First-principles data

Within HSE06 with spin–orbit coupling, holes in the valence band of Bi2 O4 Zn1 (space group C2/m, #12) is found to have a max. power factor/τ (T = 300 K) of 4.4 ×10¹⁰ W/(m K² s), a max. power factor/τ (T = 600 K) of 14 ×10¹⁰ W/(m K² s) and a max. power factor/τ (T = 900 K) of 23 ×10¹⁰ W/(m K² s).
Ir1 P1 Te1 (space group Pbca, #61) was studied in DFT-r2SCAN, where its dimensionless Fröhlich coupling strength for electrons equals 0.162, its polaronic binding energy of a conduction electron equals 5.8 meV, its polaron-renormalized electron effective mass equals 0.48 m_e and its mean LO phonon frequency ω_LO equals 35 meV.
Within DFT-r2SCAN, Sr3Al2WO9 (space group P-3m1) is found to have an average on-site IFC (Sr) of 124 N/m, an average on-site IFC (Al) of 287 N/m, an average on-site IFC (W) of 693 N/m and an average on-site IFC (O) of 225 N/m.
Within DFT-HSE06, the O 1s core level of zinc silicate-III (space group Pnma, #62) is found to have a core-level binding energy referenced to the VBM of 527.53 eV.
Within r²SCAN with spin–orbit coupling, holes in LaAu3Sc4O12 (space group Im-3) is found to have a thermopower at 900 K for a doping level of 1e+18 cm⁻³ of 825 uV/K, a thermopower at 900 K for a doping level of 1e+19 cm⁻³ of 627 uV/K, a thermopower at 900 K for a doping level of 1e+20 cm⁻³ of 428 uV/K and a thermopower at 900 K for a doping level of 1e+21 cm⁻³ of 228 uV/K.
Within DFT-r2SCAN, Cd1 Ge2 P4 Zn1 (space group I-4, #82) (at 300 K) is found to have an a-axis κ_ph within one 100 nm crystallite of 6.4 W m⁻¹ K⁻¹, a lattice contribution to the thermal conductivity along b within one grain of size 100 nm of 6.4 W m⁻¹ K⁻¹ and a lattice thermal conductivity κ_L of an individual 100 nm crystallite along the c axis of 5.6 W m⁻¹ K⁻¹.
Cu2InAlTe4 (space group I-42m) was studied in r²SCAN+rVV10, where its average phonon frequency of the Cu atoms equals 125 cm-1, its average phonon frequency of the In atoms equals 116 cm-1, its average phonon frequency of the Al atoms equals 279 cm-1 and its average phonon frequency of the Te atoms equals 116 cm-1.
B2 Ba2 Mg2 O10 Te1 (space group Cmce, #64) was studied in DFT-r2SCAN, where its specific heat at constant volume at 298 K equals 0.467 J/(g K).
Within r²SCAN with spin–orbit coupling, electrons in Ag2HgSnSe3S (space group Cm) (remark: The undoped crystal's own electrons and holes change the coefficient by 10 μV/K or more up to 10¹⁸ per cm³ at 600 K and up to 10¹⁹ at 900 K, and the second set's often at heavier doping and lower temperature too. Those values hang on the gap, and on giving electrons and holes the same relaxation time. r2SCAN usually makes a gap too narrow. HSE06 gives these bands a gap of 0.57 eV) is found to have a thermopower at 600 K for a doping level of 1e+18 cm⁻³ of -104 uV/K, a thermopower at 600 K for a doping level of 1e+19 cm⁻³ of -108 uV/K and a thermopower at 600 K for a doping level of 1e+20 cm⁻³ of -50 uV/K.
Conduction electrons in B6 Ba8 N12 Sr1 (space group Pm-3m, #221) was studied in HSE06 with spin–orbit coupling, where its thermopower at 300 K for a doping level of 1e+18 cm⁻³ equals -380 uV/K, its thermopower at 300 K for a doping level of 1e+19 cm⁻³ equals -194 uV/K, its thermopower at 300 K for a doping level of 1e+20 cm⁻³ equals -76 uV/K and its thermopower at 300 K for a doping level of 1e+21 cm⁻³ equals -49 uV/K.
Within HSE06 with spin–orbit coupling, conduction electrons in copper magnesium tin sulfide (Cu₂MgSnS₄) (space group I-42m, #121) is found to have a max. power factor/τ (T = 300 K) of 1.8 ×10¹⁰ W/(m K² s), a max. power factor/τ (T = 600 K) of 6.0 ×10¹⁰ W/(m K² s) and a max. power factor/τ (T = 900 K) of 14 ×10¹⁰ W/(m K² s).
ordered MoSe₀.₅S₁.₅ (space group P3m1, #156) was studied in r²SCAN+rVV10 and r²SCAN, where its mean LO phonon frequency ω_LO equals 38 meV.